Task: estimate the MACE-MPA-0 (machine-learned potential) result for Mg<sub>6</sub>InSn (space group P-6m2).
Answer: lowest optical-branch frequency at the BZ center (negative for an imaginary mode) 68.77 cm⁻¹

Task: estimate the r²SCAN result for Sr<sub>2</sub>TiZrO<sub>6</sub> (space group C2/m).
Answer: theoretical direct gap E<sub>g</sub>,dir 3.125 eV

Task: estimate the PET-OMAD-S (machine-learned potential) result for YRuIr (space group Imma) (+3% biaxial strain in the (001) plane).
Answer: mean atomic volume 18 Å^3/atom

Q: What does r²SCAN give for Al<sub>5</sub>As<sub>2</sub>P<sub>3</sub> (space group R3m)?
A: The volumetric mass density is 2.923 g/cm^3, the average distance from each atom to its closest neighbor is 2.392 Å, the unit-cell edge length a is 3.930 Å, the c lattice constant is 48.13 Å and the average distance from the P site to its 4 nearest neighbors is 2.389 Å.

Task: estimate the OFR2 result for Mg<sub>5</sub>ZnTe<sub>6</sub> (space group P-31m).
Answer: mean atomic volume 25 Å^3/atom

Q: What does HSE give for Ca2AlNbO6 (space group Fm-3m)?
A: The theoretical band gap is 4.6 eV.

Task: estimate the r2SCAN+D3(BJ)-ATM result for La2PSe (space group R-3m).
Answer: mean atomic volume 28 Å^3/atom

Q: What does rVV10 give for Hg3Sb2Cl2 (space group P-1)?
A: The G<sub>H</sub> is 7.05 GPa, the E<sub>VRH</sub> is 18.50 GPa, the Γ-point frequency of the computational cell's topmost phonon branch is 245.0 cm⁻¹ and the Poisson's ratio ν<sub>H</sub> in the Hill approximation is 0.311.